* Al₃RhO₆ (space group P2₁/c): r2SCAN+rVV10 formation energy -2.7 eV per atom
* Fe₆GaGe (space group P6̄m2): r2SCAN largest atomic moment 2.66 μB, magnetisation 1.81 T, size of the spin polarisation at Fermi level 23 %, lead of parallel spins over the best other order 61 meV per magnetic atom
* Na2CuSiO4 (space group P42/m): r2SCAN+U largest atomic moment 0.68 μB, magnetisation 0.12 T, lead of parallel spins over the best other order 2 meV per magnetic atom
* Ti₂TaFe₄Ru₂Ge₃ (space group I4/mmm), double counting: fixed, bands: r2scan, kelvin: 600: r2SCAN+DMFT at 600 K with a fixed double counting, paramagnetic paramagnet's gap by DMFT 0.0 eV, paramagnet's largest lasting local moment along one axis by DMFT 0.41 μB, largest instantaneous local moment along one axis by DMFT 1.65 μB
* alpha-sodium manganese dioxide (space group C2/m), double counting: following, bands: pbesol, kelvin: 600: PBEsol+DMFT at 600 K, paramagnetic gap of the paramagnet by DMFT 2.5 eV, paramagnet's largest lasting local moment along one axis by DMFT 3.90 μB, largest instantaneous local moment along one axis by DMFT 3.98 μB
* BaGa₂TiO₆ (space group C2/c): r2SCAN formation energy -2.7 eV per atom
* CaCo₂AlSi₂ (space group Cmmm): r2SCAN volume 15 Å³ per atom
* Lu₄Cu₂O₇ (space group P2₁/m): r2SCAN formation energy -3.0 eV per atom